Simulation summary

At the r2SCAN+rVV10 + transition-state theory with a kT/h prefactor level, a C dangling-bond centre (C adatom over second-layer C, three Si neighbours) near the SiO2 interface of polar-face 4H-SiC (0.5 Å into the amorphous SiO2 from interface 1, the Si face, (0001), of 4H-SiC against SiO2, total charge 0, reaction: among the atoms of C• + H2O, a step that breaks Si-C and O-H and forms C-H) (remark: one path at one site in one model; a more direct path may be much lower; not checked against measurements) shows a log10 of the ZPE-corrected reverse rate constant in s⁻¹ at 125 °C of -28.9 and a log10 of the ZPE-corrected reverse rate constant in s⁻¹ at 400 °C of -11.6.
According to rev-vdW-DF2 on r2SCAN+rVV10 geometries, the reaction Si-C + H2S → Si-SH + H-C of one molecule with one Si-C bond in non-crystalline SiOCN with 11 atom % H (represented by Si40O40N18C10H14) (at one 1.86 Å bond picked as typical, with the attacked Si bonded to 2 O, 1 N and 1 C, and the leaving C to 2 H and 2 Si at angles of 109°, 110° and 112° to the bond) (remark: barely checked against measurements; the glass is a bond-switching model; probably about 0.2 eV too low, to judge by coupled cluster on molecules) has a transition state energy ETS (referenced to the free gas and pristine glass) of 2.60 eV and a transition-state energy above the molecule's lowest state beside the bond of 3.24 eV.
According to HSE06 on r2SCAN geometries, an O atom (bonded to 1 Ga and 3 Zn at 1.88 to 2.11 Å) (the higher in coupling of 2 such) in amorphous ternary oxide containing gallium and zinc in a mole ratio of 1 to 1 (defect-free, quenched sample 4) (remark: such values missed their lab check; a learned potential made the glass) has a C_Q(¹⁷O) of 2.48 MHz.
According to PBEsol ΔSCF on r2SCAN+rVV10 geometries, a surface O atom (bonded to Zn and Ga, and to Zr of the adsorbate; 0.5 Å below the adsorbate-free surface's top heavy atom) beside the adsorbed product of the step O-Zr(C5H5)(NMe2)2* + H2O → O-Zr(C5H5)(NMe2)(OH)* + HNMe2 (earlier: ZrCp(NMe2)3 binds at O-H and loses NMe2 as HNMe2) on amorphous InGaZnO4 with 6.9 OH groups/nm² (coverage 0.86 per nm²) (remark: its lab check passed, but had no case like this; one small patch, and a learned potential made the glass; the surface is metastable, as it has a lower form; the product may have lower forms) has an O 1s binding energy (referenced to the vacuum level of the adsorbate-free surface, calibrated to one measured line) of 534.71 eV and an O 1s chemical shift referenced to the substrate's own O 1s line of 0.07 eV.
At the hybrid DFT (HSE06) level, palladium replacing cadmium in hawleyite (CdS) (remark: less sure for a partly filled d or f shell) shows a (−1/0) charge transition level above the VBM of 1.53 eV and a (−1/0) charge transition level below the CBM of 0.57 eV.
At the r2SCAN+rVV10//rev-vdW-DF2 level, the reaction AlH3(N(CH3)3)* → AlH2(N(CH3)3)* + H* on Al/Ir-terminated IrAl(110) precovered with 6.8 Cl per nm² (1.02 nm² cell) (remark: the same calculation in rev-vdW-DF2 missed its lab check on clean surfaces' barriers; the saddle has no imaginary mode on a rigid slab) shows a transition-state energy relative to that on the clean surface, both referenced to the gas phase of 0.45 eV.
According to r2SCAN+rVV10 + transition-state theory with a kT/h prefactor, a dangling bond on a Ge atom bound to three Si atoms in the vicinity of the unstrained Si0.75Ge0.25(001)–SiO2 interface (0.5 Å into the Si0.75Ge0.25 from interface 2, total charge 0, reaction: Ge• + HF → Ge-F + H) (remark: one path at one site in one model; the released atom ends up bonded, not free; the products have a lower arrangement; not checked against measurements) has a log10 of the ZPE-corrected reverse rate constant in s⁻¹ at 125 °C of -2.6 and a log10 of the ZPE-corrected reverse rate constant in s⁻¹ at 400 °C of 4.0.
According to ωB97X-D3(BJ), the TaH3(CH3O)2 + AlH3 → TaH4(CH3O) + AlH2(CH3O) ligand-exchange transition state in the gas phase (singlet path) has a bond-breaking Ta···O distance of 1.92 Å, a MBO of the breaking Ta–O bond of 0.90, a bond-breaking Al···H distance of 1.71 Å, a MBO of the breaking Al–H bond of 0.52, an incipient Ta–H bond distance of 1.98 Å and a BO_Mayer(Ta–H) of the forming bond of 0.42.
According to r2SCAN+rVV10, the band of the bend of OH bonded to Si (one mode per cell) at the reacting site after the step O-HfCl3* + MeOH → O-HfCl2(OMe)* + HCl (earlier: HfCl4 binds at O-H and loses Cl as HCl) on α-cristobalite SiO2(101) with 4.9 single silanols per nm² (1.6 nm² cell) (remark: the product may have lower forms) has a weight of the assigned motion in the band of 67 %.
According to DFT (r2SCAN), interstitial B at the coincidence interface of C54 TiSi2(001) with N-terminated wurtzite AlN(000-1) (one solute atom per 0.79 nm², matched at 4:9 surface cells, rotated by 0.1°, AlN strained by 2.5% and 1.9%, with a the shortest axis and c the longest) (remark: not checked against measurements; an idealized interface, with no sites tried inside the AlN; the fracture surfaces are metastable; may not be fully relaxed; the conductor would break within itself first) has an E_seg^FS, interstitial solute from bulk TiSi2 to the TiSi2 fracture surface (negative = bound) of -1.11 eV.
At the LC-ωPBE-D3(BJ)/SMD//B3LYP-D4 level, aqueous-phase silicon–nitrogen bond hydrolysis assisted by NH3 in silicon nitride modeled as the Si(NHSiH3)2(NH2)-NHSiH3 cluster (3 further explicit waters, etchant at 1 mol/L, associative path) (remark: this method missed its lab check) shows a Gibbs free energy of the third intermediate (adduct) relative to the separated reactants at 25 °C of 54.8 kJ mol⁻¹, a free energy ΔG of the fourth reaction intermediate referenced to infinitely separated reactants (adduct, 25 °C) of 40.4 kJ mol⁻¹, a ΔG(TS5, Si-N breaking) at 25 °C relative to separated reactants of 45.7 kJ mol⁻¹ and a product-complex free energy at 25 °C, referenced to the free reactants of -15.5 kJ mol⁻¹.
According to transition-state theory with Eckart tunneling on PW6B95-D3(BJ)//ωB97X-D3(BJ), the gas-phase oxidative-addition pathway from IrCl3 + CH3OH to IrH(CH3O)Cl3 (remark: the same calculation in ωB97M-V missed its lab check on rates; may be far slower at low pressure; the pair may be trapped as a complex; strong spin-orbit coupling is left out) has a base-10 logarithm of the limiting high-pressure rate constant k∞ in cm³ molecule⁻¹ s⁻¹ at 100 °C of -21.3, a base-10 logarithm of the limiting high-pressure rate constant k∞ in cm³ molecule⁻¹ s⁻¹ at 200 °C of -19.9, a base-10 logarithm of the limiting high-pressure rate constant k∞ in cm³ molecule⁻¹ s⁻¹ at 300 °C of -18.9 and a base-10 logarithm of the limiting high-pressure rate constant k∞ in cm³ molecule⁻¹ s⁻¹ at 400 °C of -18.2.
According to LAK on r2SCAN geometries, an O atom (bonded to 2 In and 2 Zn; 3.47 Å from the defect) at an O vacancy with one H 2.1 Å away (charge -1; as H on metal; the missing O was bonded to 3 In; the metals nearest to the vacant site are In at 1.8 Å, In at 2.1 Å, In at 2.5 Å, In at 3.7 Å and In at 3.7 Å) in amorphous In-Ga-Zn oxide (In:Ga:Zn = 3:1:2) (remark: such values missed their lab check; a learned potential made the glass; the structure isn't a minimum in HSE06; it may ionize in a larger cell; metals trap two of the electrons, and in HSE06 such forms are almost never as stable as charge +1) has a C_Q(¹⁷O) of -1.51 MHz.
At the ωB97M-V//r2SCAN+rVV10 level, the etch step COF2(g) → COF (on 1 O and 1 Ti) + F (on 1 Ti) (COF2 breaking its C-F bond) on adsorbate-free anatase TiO2(001) (1.28 nm² cell) (remark: not checked against measurements; the adsorbed state is a chemically bound adduct; the path starts from an adduct; the surface is metastable, as it has a lower form) shows an energy of adsorption before the reaction step (negative if bound) of -2.48 eV.
At the G0W0@ωB97X-D3(BJ)//ωB97X-D3(BJ) level, gaseous Al(Me-amd) (name: (N,N'-dimethylacetamidinato)aluminium) (remark: not checked against measurements) shows an electron binding energy of occupied level 2, numbered downward from the highest with degenerate levels taken together of 8.3 eV, an electron binding energy of occupied level 3, numbered downward from the highest with degenerate levels taken together of 11.4 eV, an electron binding energy of occupied level 4, numbered downward from the highest with degenerate levels taken together of 12.0 eV, an electron binding energy of occupied level 5, numbered downward from the highest with degenerate levels taken together of 12.1 eV, an electron binding energy of occupied level 6, numbered downward from the highest with degenerate levels taken together of 13.8 eV and an electron binding energy of occupied level 7, numbered downward from the highest with degenerate levels taken together of 14.4 eV.
According to harmonic transition-state theory on optB88-vdW//rev-vdW-DF2, the loss of one O atom from adsorbed O3 to the Ru(0001) surface, leaving O2* and O*, at a chlorine precoverage of 5.9 atoms per nm² (1.02 nm² cell) (remark: the same calculation in rev-vdW-DF2 missed its lab check on clean surfaces' barriers; no saddle, as the path falls straight to the products) has a log10 of the reverse rate constant in s⁻¹ at 300 °C, per site at unit coverages of -10.9 and a log10 of the probability of reaction per impinging gas molecule at 300 °C, provided the layer does not block it of 0.0.